First-principles data

According to optB88-vdW, ZnCdAl2Cl8 (P1) (remark: doubtful: it includes the strain energy of another functional's geometry) has a formation energy from the elements of -1.5 eV/atom.
According to revTPSS, tetragonal LaNiGe (I4₁md) (remark: doubtful: it includes the strain energy of another functional's geometry) has a formation energy from the elements of -0.7 eV/atom.
At the revTPSS level, cubic W₃Ta (Pm3̄n) shows a formation energy from the elements of 0.1 eV/atom.
According to LDA, Cd2HgMgSSe3 (Pm) has a formation energy from the elements of -0.7 eV/atom.
At the LDA level, trigonal TiV₂SiC₄ (P3m1) (remark: doubtful: it includes the strain energy of another functional's geometry) shows a formation energy from the elements of 0.1 eV/atom.
At the rev-vdW-DF2 level, monoclinic SrCaBi₃ (C2/c) (remark: doubtful: it includes the strain energy of another functional's geometry) shows a formation energy from the elements of -0.6 eV/atom.
According to WC, monoclinic ordered Hg₀.₅Zn₀.₅Se (Cm) (remark: doubtful: it includes the strain energy of another functional's geometry) has a formation energy from the elements of -0.4 eV/atom.
At the LDA level, double perovskite Ba2ScTaO6 (Fm-3m) shows a formation energy from the elements of -3.6 eV/atom.
According to SevenNet-0 (machine-learned potential), rhombohedral Ga₄AlP₂Bi₃ (R3m) has a formation energy from the elements of -0.1 eV/atom.
According to HSE06, monoclinic scandium tantalate (C2/c) (remark: doubtful: it includes the strain energy of another functional's geometry) has a formation energy from the elements of -3.3 eV/atom.
According to r2SCAN, tetragonal CaAl₂Ga₄ (I4/mmm) has a formation energy from the elements of -0.2 eV/atom.
According to MACE-MPA-0 (machine-learned potential), tetragonal Ni₆Ga₄AlTl (I4/mmm) has a formation energy from the elements of -0.3 eV/atom.